Calculations on Mo substituting for Ni at the Σ5 (310)[001] symmetric tilt grain boundary in fluorite NiSi2 (substituting for Ni 1.9 Å from the boundary plane, one solute atom per 0.92 nm²) with r2SCAN meta-GGA (remark: not checked against measurements) yield an impurity segregation energy with respect to a substitutional lattice site in bulk NiSi$_{2}$ (negative if bound) of 0.31 eV.